Crystal & Case & Theory & Remark & Result \\
\hline
β-Si3N4(0001) with 6.0 NH2 and 6.0 NH per nm² & band of the wag of NH2 bonded to Hf and Si (mixed with the Si-N stretch of NH2 bonded to Hf and Si; the 4th highest in wavenumber of 4 such; one mode per cell) at the reacting site after the step N-H* + HfI4 → N-HfI3* + HI, 1.5 nm² cell & GGA-PBEsol & not checked against measurements; the product may have lower forms; less sure, as it couples to atoms that were held; rough, from few k-points & infrared band strength per cell, summed over the two in-plane axes 66 km/mol \\
α-quartz SiO2(0001) surface with 9.7 geminal silanols/nm² & band of the symmetric Si-C stretch of CH3 bonded to Si (mixed with the symmetric Si-O stretch of O bonded to two Si; one mode per cell) at the reacting site after the step O-H* + SiMe3(NMe2) → O-SiMe3* + HNMe2, 1.4 nm² cell & GGA-PBEsol & not checked against measurements; the product may have lower forms; less sure, as it couples to atoms that were held & infrared intensity per cell for polarization perpendicular to the surface 2.3 km/mol \\